Mo on the Rh site in Cr3Si-type Nb$_{3}$Rh (substituted fraction x = 1/8) was studied in r²SCAN, where its density of states within about 0.4 eV of the Fermi energy equals 0.785 states/eV per atom.

Cd on the Ca site in Ca$_{2}$PdZn$_{4}$Si$_{3}$ in P$\bar{4}$m2 (substituted fraction x = 1/8) was studied in r²SCAN, where its density of states within about 0.4 eV of the Fermi energy equals 0.300 states/eV per atom.

Y$_{4}$AsTe$_{3}$ in Cmmm was studied in HSE, where its density of states within about 0.4 eV of the Fermi energy equals 0.371 states/eV per atom.

NiPdCu$_{4}$Zn$_{6}$ in I4/mmm was studied in optB88-vdW, where its density of states within about 0.4 eV of the Fermi energy equals 0.329 states/eV per atom.

Sn on the Al site (next to 6 Al and 6 Cu) in Cu$_{3}$Al$_{4}$ in R$\bar{3}$m (2.78% Sn substitution) was studied in DFT-LDA, where its density of states within about 0.4 eV of the Fermi energy equals 0.327 states/eV per atom.

Within r²SCAN+SOC, As on the Ge site (site 5 of 8) in ordered Sn$_{0.1875}$Si$_{0.3125}$Ge$_{0.5}$ in R3m (substituted fraction x = 1/24) is found to have a density of states within about 0.4 eV of the Fermi energy of 0.132 states/eV per atom.

Within HSE06+D3(BJ), ordered TaMoS$_{0.5}$Se$_{3.5}$ in Pm is found to have a density of states within about 0.4 eV of the Fermi energy of 0.351 states/eV per atom.

Within GGA-PBEsol, a neutral Zn-on-Pd antisite (next to 4 Pd, 4 Ti and 6 Zn) in TiPd2Zn3 in P4mm (24-atom cell) is found to have a density of states within about 0.4 eV of the Fermi energy of 0.564 states/eV per atom, a spin polarization near E$_{F}$ of 2.10 %, a total spin moment m$_{s}$ of the cell of 1.573 μB and a maximum spin magnetic moment on a single atom of 0.303 μB.

Within optB88-vdW, a neutral Ge vacancy (site 3 of 4) in Sn3Ge4C in P3m1 (32-atom cell) is found to have a density of states within about 0.4 eV of the Fermi energy of 0.264 states/eV per atom.

Fe on the Ni site in CoPtNi$_{2}$ in P4/mmm (12.5% Fe substitution) was studied in r²SCAN, where its density of states within about 0.4 eV of the Fermi energy equals 0.874 states/eV per atom, its spin polarization near E$_{F}$ equals -65.90 %, its total spin moment m$_{s}$ of the cell equals 17.78 μB and its maximum spin magnetic moment on a single atom equals 3.114 μB.

Ti$_{3}$PtSe$_{6}$ in R$\bar{3}$ was studied in r²SCAN+SOC (remark: doubtful: the average over energy may be far from the value at the Fermi level itself, and can even change the other way), where its density of states within about 0.4 eV of the Fermi energy equals 0.514 states/eV per atom.

A neutral Pt monovacancy (site 3 of 3) in Pt$_{5}$In in C2/m (36-site supercell) was studied in SOGGA, where its density of states within about 0.4 eV of the Fermi energy equals 0.885 states/eV per atom.

Sc$_{2}$Ir$_{3}$Rh$_{3}$B$_{4}$ in P2/m was studied in BEEF-vdW, where its density of states within about 0.4 eV of the Fermi energy equals 0.422 states/eV per atom.

Within HSE, WIr$_{2}$Rh in Amm2 is found to have a density of states within about 0.4 eV of the Fermi energy of 0.484 states/eV per atom.

Nb on the Zr site in ScZr$_{4}$ in C2/m (substituted fraction x = 1/24) was studied in r²SCAN, where its density of states within about 0.4 eV of the Fermi energy equals 1.378 states/eV per atom.

Hg substituting for Au in RhPt6Au in P4/mmm (1 in 4) was studied in r²SCAN, where its density of states within about 0.4 eV of the Fermi energy equals 1.379 states/eV per atom.

A neutral Si monovacancy in ZrPtSi in P6$_{3}$mc (36-site supercell) was studied in HSE, where its density of states within about 0.4 eV of the Fermi energy equals 0.200 states/eV per atom.

A neutral Fe-on-Ge antisite (site 2 of 3) in ZrFe6Ge6 in P6/mmm (39-atom cell) was studied in r²SCAN (remark: not the ground state), where its density of states within about 0.4 eV of the Fermi energy equals 0.502 states/eV per atom, its spin polarization near E$_{F}$ equals -9.95 %, its total spin moment m$_{s}$ of the cell equals 44.36 μB and its maximum spin magnetic moment on a single atom equals 3.091 μB.

A neutral Al-on-Pt antisite (12-fold site) in Pt2PdAl in Fmmm (32-atom cell) was studied in r²SCAN, where its density of states within about 0.4 eV of the Fermi energy equals 0.442 states/eV per atom.

A neutral O interstitial in TaSn3SSe7 in Pm (24-atom cell) was studied in HSE06+D3(BJ), where its density of states within about 0.4 eV of the Fermi energy equals 0.093 states/eV per atom.

Ag$_{2}$SnAsSe$_{4}$ in P1 was studied in GGA-PBEsol, where its density of states within about 0.4 eV of the Fermi energy equals 0.373 states/eV per atom.

Zr$_{2}$In$_{9}$ in P$\bar{3}$ was studied in GGA-PBEsol, where its density of states within about 0.4 eV of the Fermi energy equals 0.440 states/eV per atom.

Within optB88-vdW, a neutral Mo-on-Ta antisite in TaMo2Se2Te4 in P3m1 (36-atom cell) is found to have a density of states within about 0.4 eV of the Fermi energy of 0.527 states/eV per atom.

Within HSE, ScRhNi$_{4}$ in F$\bar{4}$3m (remark: doubtful: the cells may be in different spin or electronic states, so their differences needn't come from the stated change) is found to have a density of states within about 0.4 eV of the Fermi energy of 0.634 states/eV per atom, a spin polarization near E$_{F}$ of -60.94 % and a maximum spin magnetic moment on a single atom of 0.782 μB.

Cr on the Al site in Pt$_{3}$Al in Pm$\bar{3}$m (substituted fraction x = 1/8) was studied in r²SCAN, where its density of states within about 0.4 eV of the Fermi energy equals 0.659 states/eV per atom, its spin polarization near E$_{F}$ equals 14.11 %, its total spin moment m$_{s}$ of the cell equals 3.217 μB and its maximum spin magnetic moment on a single atom equals 3.162 μB.

Within GGA-PBEsol, MgNiP in P4/nmm is found to have a density of states within about 0.4 eV of the Fermi energy of 0.525 states/eV per atom.

Sr$_{2}$CaNbO$_{6}$ in P2$_{1}$/c was studied in r²SCAN+D3(BJ)-ATM, where its density of states within about 0.4 eV of the Fermi energy equals 0.970 states/eV per atom.

Neutral Ag on the Se site in Y$_{4}$AgSeS$_{2}$ in P2/m (32-site supercell) was studied in HSE, where its density of states within about 0.4 eV of the Fermi energy equals 0.438 states/eV per atom.

Within BEEF-vdW, MnCo$_{2}$Sn in P4/mmm is found to have a density of states within about 0.4 eV of the Fermi energy of 0.543 states/eV per atom, a spin polarization near E$_{F}$ of 31.88 % and a maximum spin magnetic moment on a single atom of 3.192 μB. Experiment gives MnCo2Sn (L2_1, Fm-3m) an ordered moment of 3.6 μB (for Mn).

Neutral Ru on the P site in BaRu$_{2}$BP in I4mm (25-site supercell) was studied in N12, where its density of states within about 0.4 eV of the Fermi energy equals 0.618 states/eV per atom.

Within r²SCAN+SOC, neutral In on the Sn site (4-fold site) in La$_{2}$Rh$_{4}$InSn$_{3}$ in P$\bar{4}$m2 (30-site supercell) is found to have a density of states within about 0.4 eV of the Fermi energy of 0.694 states/eV per atom.

Within optB86b-vdW, a neutral native Zr interstitial in HfZr$_{2}$TaSe$_{8}$ in C2/m (24-site supercell) is found to have a density of states within about 0.4 eV of the Fermi energy of 0.400 states/eV per atom.